Simulation summary

With r2SCAN ΔSCF on r2SCAN+rVV10 geometries, we obtain for a surface O atom (bonded to H and 2 Al, and to W of the adsorbate; donating 2 H bonds to O; level with the adsorbate-free surface's top heavy atom; one of 2 alike) beside the adsorbed product of the step O-H* + W(NtBu)2(NMe2)2 → O-W(NtBu)2(NMe2)* + HNMe2 on hydroxylated α-Al2O3(0001) (15.3 bridging OH/nm²) (surface concentration Γ = 0.73 nm⁻²) (remark: its lab check passed, but had no case like this; the product may have lower forms) an O 1s core-level binding energy (CLBE, from the surface's pre-adsorption vacuum level, aligned to one measured peak) of 535.53 eV, an O 1s core-level shift with respect to the substrate line of 1.29 eV, an initial-state component of the O 1s binding energy shift with respect to the substrate line of 0.94 eV and a relaxation contribution to the O 1s chemical shift with respect to the substrate peak of 0.35 eV.

Calculations on a complex of Li at an interstitial site and substitutional Mg on the Si site (Li(i)–Mg(Si)) in alpha-quartz silica [No. 154] (charge +1, spin 1, about C2 symmetry, nucleus: Mg with 4 O at 1.87 to 1.96 Å and 1 Li at 2.58 Å, part of the defect, 1.96 Å from the atom with the most spin) with r2SCAN on HSE06 geometries (remark: the ground state is unsure) yield a ²⁵Mg quadrupolar coupling constant CQ of 6.36 MHz and a local spin population from Voronoi analysis of -0.007 electrons.

With HSE06 ΔSCF on r2SCAN geometries, we obtain for substitutional Sc on the B site (Sc(B)) in c-boron arsenide (charge 0, atom: As with 4 B at 2.07 to 2.11 Å and 1 Sc at 3.10 Å, 3.1 Å from the defect) (remark: such values missed their lab check; one k-point can split like atoms by about 0.3 eV) an As 3d core-level shift relative to the perfect crystal of 0.30 eV.

Calculations on an O-vacancy defect close to the Al2O3 (amorphous)/ZnO(11-20) heterointerface (2.3 Å into the ZnO from interface 1, total charge +2, reaction: H in the O vacancy + H on a nearby anion → the vacancy + H2) with DFT-HSE06 (remark: one path at one site in one model; the H2 is bound to the site; a doubtful saddle; no saddle lies above both ends; not checked against measurements) yield a forward activation energy of 1.22 eV.

Calculations on the reaction EtCpH* → (EtCp)* + H* on Al/Ru-terminated RuAl(110) (EtCpH: 1-ethylcyclopentadiene) with rev-vdW-DF2 (remark: this method missed its lab check) yield an Ea from the adsorbed reactant of 0.46 eV and an energy of the activated complex relative to the reactant in the gas phase of -1.72 eV.

With r2SCAN-D4/SMD//B3LYP-D4, we obtain for the aqueous cleavage of the Si-N bond of Si(OSiH3)3-NHSiH3 (a cluster model of silicon oxynitride) by water (helped by NH3) (3 further explicit waters, etchant at 1 mol/L, associative path) (remark: this method missed its lab check; the change with temperature is unreliable; ωB97M-V's Si-N barriers are far below those from measured etch rates) a log10 of the per-bond transition state theory rate in s⁻¹ at 80 °C in 1 M etchant of 3.7.

Calculations on gaseous GeF4(OMe2) (name: (dimethyl ether)tetrafluorogermanium) with G0W0@ωB97X-D3(BJ)//ωB97X-D3(BJ) yield an EB of occupied level 1 (numbered from the HOMO, degenerate levels grouped) of 12.2 eV, an EB of occupied level 2 (numbered from the HOMO, degenerate levels grouped) of 14.0 eV, an EB of occupied level 3 (numbered from the HOMO, degenerate levels grouped) of 14.4 eV, an EB of occupied level 4 (numbered from the HOMO, degenerate levels grouped) of 14.7 eV, an EB of occupied level 5 (numbered from the HOMO, degenerate levels grouped) of 15.1 eV and an EB of occupied level 6 (numbered from the HOMO, degenerate levels grouped) of 15.5 eV.

Calculations on the aqueous-phase oxidation of In(OH)2(H2O)-PH2 (a model cluster for InP) with H2O2 at the In-P bond (multistep oxidation pathway, [etchant] = 1 M, without additional explicit water) with LC-ωPBE-D3(BJ)/SMD//B3LYP-D4 (remark: this method missed its lab check; includes the metal's uptake of water; the metal may hold too few waters) yield a relative Gibbs energy of the pre-reactive complex (25 °C, separated reactants as zero) of 9.1 kJ mol⁻¹, a Gibbs energy of the first transition state relative to the separated reactants, 2 H transfers, 25 °C of 95.7 kJ mol⁻¹, a ΔG_INT1 vs. separate reactants (bond unbroken, no new ligand other than H2O on the metal, 25 °C) of 34.4 kJ mol⁻¹, a ΔG(separated reactants → TS2) for In–O bond formation with transfer of H at 25 °C of 70.1 kJ mol⁻¹, a Gibbs free energy of the second intermediate (bond intact, new non-water ligand on the metal) relative to the separated reactants at 25 °C of 35.9 kJ mol⁻¹ and a relative free energy of the third TS with respect to the separated reactants, P-O forms, In-P breaks, O-O breaks and H transfers, 25 °C of 144.1 kJ mol⁻¹.

With rev-vdW-DF2, we obtain for an ordered monolayer of the phosphonic acid C12H27O3P (R-PO(OH)2 → RPO3H* + H*, R = dodecyl, H* on a surface anion) on bare (010) facet of the β polymorph of Ga2O3 (molecules packed at 1.46 per nm², 1 to a cell) (remark: this kind of calculation missed its lab check; protons moved, so the layer isn't quite the equation's product) a SAM thickness (uncoated surface's top atom to molecules' top atom, H atoms excluded) of 6.4 angstrom.

Calculations on the reaction CHC* → CH* + C* on Ir(111) precovered with 5.8 N per nm² (1.03 nm² cell) with harmonic transition-state theory on rev-vdW-DF2 (remark: this method missed its lab check on clean surfaces' barriers) yield a log10(k_rev/s⁻¹) at 300 °C, per site at unit coverages of 2.2.

With PBEsol on HSE06 geometries, we obtain for a complex of F at an interstitial site and substitutional Sc on the Ga site (F(i)–Sc(Ga)) in GaN (gallium nitride) (charge 0, spin 1/2, about Cs symmetry, nucleus: N with 3 Ga at 1.89 to 1.95 Å and 1 F at 2.17 Å, with the most spin) (remark: this charge is never the stable one) a ¹⁴N Fermi contact hyperfine constant of 24.5 MHz, a ¹⁴N anisotropic hyperfine constant b (A∥ = a + 2b) of 33.9 MHz, a ¹⁴N nuclear quadrupole coupling constant of 3.19 MHz and a local spin population from Voronoi analysis of 0.706 electrons.

With r2SCAN+rVV10//rev-vdW-DF2, we obtain for ZrCpCl3 adsorbed on Si-terminated ZrSi2(021) (axes c < a < b) (remark: the same calculation in rev-vdW-DF2 missed its lab check on binding energies) a Gibbs free energy change on adsorption (harmonic) at 200 °C and 10 Pa of -0.10 eV, a Gibbs free energy change on adsorption (harmonic) at 300 °C and 10 Pa of 0.18 eV and a Gibbs free energy change on adsorption (harmonic) at 400 °C and 10 Pa of 0.47 eV.

Calculations on CH3C on the Al/Cu-terminated η2-CuAl(001) surface, with a the longest and b the shortest cell axis with optB88-vdW//rev-vdW-DF2 (remark: the same calculation in rev-vdW-DF2 missed its lab check) yield an energy of formation from CH4(g) and H2(g) of 2.08 eV.

Calculations on a surface O atom (bonded to 3 Hf, and to Ga of the adsorbate; 1.7 Å below the adsorbate-free surface's top heavy atom) beside the adsorbed product of the step O-H* + O-Ga(OH)2* → (O)2Ga(OH)* + H2O (earlier: GaMe3 binds at O-H and loses Me as CH4, then H2O replaces the grafted group's Me with OH, releasing CH4 (twice)) on hydroxylated (-111) surface of monoclinic HfO2 with 2.3 terminal and 2.3 bridging OH groups per nm² (surface concentration Γ = 0.76 nm⁻²) with HSE06 ΔSCF on r2SCAN+rVV10 geometries (remark: its lab check passed, but had no case like this; the product may have lower forms) yield an O 1s core-level binding energy (CLBE, from the surface's pre-adsorption vacuum level, aligned to one measured peak) of 535.19 eV and an O 1s core-level shift with respect to the substrate line of -0.01 eV.

With DFT (LDA), we obtain for barium-doped Hf0.5Zr0.5O2 in the polar Pca2_1 phase, Ba on 6.25% of cation sites with compensating V_O on 3.12% of O sites ((001) film, 0% biaxial strain, Hf15Zr15Ba2O62 SQS cell, single domain, axis 1 = long axis, axis 3 ∥ P (fluorite reference)) (remark: not checked against measurements) an elastic modulus C44 of 86 GPa, an elastic modulus C55 of 83 GPa and an elastic modulus C66 of 108 GPa.

With r2SCAN-D4/SMD//B3LYP-D4, we obtain for Si–N bond rupture upon H3PO4 attack on the silicon nitride model compound SiF3-N(SiH3)2 in aqueous media (4 extra explicit H2O, [etchant] = 1 M, associative pathway) (remark: this method missed its lab check) a relative Gibbs energy of the pre-reactive complex (25 °C, separated reactants as zero) of 22.5 kJ mol⁻¹, a free energy of the Si–O bond-forming transition state TS1 relative to the isolated reactants at 25 °C of 24.8 kJ mol⁻¹, a Gibbs free energy of the first intermediate (adduct) relative to the separated reactants at 25 °C of -5.5 kJ mol⁻¹, a ΔG of TS2 vs. separated reactants (H transfer, 25 °C) of 24.7 kJ mol⁻¹, a ΔG of the second intermediate vs. separated reactants (adduct, 25 °C) of 16.3 kJ mol⁻¹ and a G_rel of the 3rd TS (Si-N bond-breaking step, T = 25 °C, zero at isolated reactants) of 15.3 kJ mol⁻¹.

Calculations on a complex of substitutional Zn on the Al site and substitutional O on the N site (Zn(Al)–O(N)) in AlN (aluminum nitride) (charge +1, spin 1/2, about Cs symmetry, nucleus: N with 4 Al at 1.88 to 1.90 Å, 2.96 Å from the atom with the most spin) with r2SCAN on HSE06 geometries yield a ¹⁴N nuclear quadrupole coupling constant of 0.32 MHz and a local spin population from Voronoi analysis of 0.047 electrons.

With transition-state theory on rev-vdW-DF2//r2SCAN+rVV10, we obtain for the reaction O-Sn(OMe)3* + H2O → O-Sn(OH)(OMe)2* + MeOH (co-reactant's ligand exchange; following O-H* + Sn(OMe)4 → O-Sn(OMe)3* + MeOH; the grafted Sn is bonded to one O and one OH of the surface) on hydroxylated wurtzite ZnO(0001), with 5.6 bridging OH per nm² (1.08 nm² cell) (remark: r2SCAN+rVV10 missed its lab check on barriers; a higher saddle may lie on the way; the barrier may be largely the molecule's release from another site; the polar slab has an unscreened field; the products lie above the transition state) a log10 of the rate in s⁻¹ per unoccupied site for gas-phase reactant at 1 Torr crossing the barrier at 400 °C of 4.6, a log10 k (s⁻¹) for barrier crossing from the adsorbed state, 100 °C of 3.5, a log10 k (s⁻¹) for barrier crossing from the adsorbed state, 200 °C of 5.7, a log10 k (s⁻¹) for barrier crossing from the adsorbed state, 300 °C of 7.2 and a log10 k (s⁻¹) for barrier crossing from the adsorbed state, 400 °C of 8.2.

Calculations on Si-H bond oxidation by H2O2 in aqueous solution (Si cluster model Si(SiH3)3-H) (1 further explicit water, etchant at 1 mol/L, an alternative to the lowest path found, one-step oxidation) with ωB97M-V/C-PCM//B3LYP-D4 (remark: this method missed its lab check; a closed shell was kept, though an open one is lower; probably too high, as this functional overestimates saddles with a long O-O bond) yield a Gibbs energy of activation at 25 °C taken as the largest increase from the reactants or any preceding minimum of 192.7 kJ mol⁻¹.

With DFT-r2SCAN, we obtain for a complex of an O vacancy and substitutional P on the Si site (V(O)–P(Si)) in zircon-type hafnium silicate (charge state -1) a mean Bader charge on 2 O atoms at 1.9 Å from the defect centre of -1.42 e, an atoms-in-molecules (AIM) charge of one oxygen atom 2.2 Å from the defect's center of -1.21 e, an atoms-in-molecules (AIM) charge of one hafnium atom 2.8 Å from the defect's center of 2.67 e, an atoms-in-molecules (AIM) charge of one silicon atom 2.9 Å from the defect's center of 3.09 e, an atoms-in-molecules (AIM) charge of one hafnium atom 2.9 Å from the defect's center of 2.66 e and a mean Bader charge on 2 O atoms at 3.1 Å from the defect centre of -1.46 e.

Calculations on beryllium- and silicon-codoped wurtzite GaN, with 4.17% and 4.17% of cation sites occupied, respectively (zero stress, one Ga44Be2Si2N48 special quasirandom structure (SQS)) with DFT-r2SCAN (remark: not checked against measurements) yield an a lattice parameter of 3.160 angstrom and a c lattice parameter of 5.146 angstrom.

Calculations on a Si dangling bond (backed by three Si, a centre of the Pb family) with added OH near the interface of Si(110)/SiO2 system (0.8 Å from interface 2 on the Si side) with DFT-HSE06 (remark: one site in one model) yield a net spin moment, q = 0 of 0.00 μB.

With r2SCAN+rVV10 on rescaled r2SCAN geometries, we obtain for vacancy-trapped chlorine in cubic V (vanadium) [No. 229] (exposed to HCl and H2 at 1 bar each, equilibrium vacancy population, compound formation suppressed) (remark: not checked against measurements; run without spin, though r2SCAN would give the crystal moments) a log10 of the equilibrium concentration of dissolved Cl in atoms per host atom at 100 °C of -27.4, a log10 of the equilibrium concentration of dissolved Cl in atoms per host atom at 400 °C of -16.8 and a log10 of the equilibrium concentration of dissolved Cl in atoms per host atom at 800 °C of -11.8.

With r2SCAN+rVV10//rev-vdW-DF2, we obtain for the reaction Ta(CH3)3Cl2* → Ta(CH3)2Cl2* + CH3* on Si-terminated TaSi2(10-12) precovered with 6.5 I per nm² (1.53 nm² cell) (remark: the same calculation in rev-vdW-DF2 missed its lab check on clean surfaces' barriers; the surface itself rearranges; the layer rearranges into a higher form than its reference, and a lower one may exist; the search may have missed a lower arrangement of the layer; only an estimate, as no saddle converged; it binds differently on the clean surface) an ETS(covered) − ETS(clean), both relative to the gas phase of 2.21 eV.